Computed values

Crystal  Symmetry  Method  Mean electron effective mass [electron masses]
ordered Mg$_{0.4}$Hg$_{0.2}$Zn$_{0.4}$Te  R3m, #160  PBEsol  0.08
ZnSiO3  Amm2  PBEsol  0.42
CaMgSe$_{2}$  R$\bar{3}$m, #166  r2SCAN  0.43
Sb$_{2}$OSe$_{2}$  Cmc2$_{1}$, #36  r2SCAN+D3(BJ)-ATM  0.25
MgGeN2  R-3m  TASK  0.44
PbZn$_{3}$O$_{4}$  P$\bar{4}$m2, #115  WC  0.19
ordered Hg$_{0.25}$Mg$_{0.75}$S  R3m, #160  HLE16  0.39
TlPbI$_{3}$  R$\bar{3}$, #148  mTASK  0.67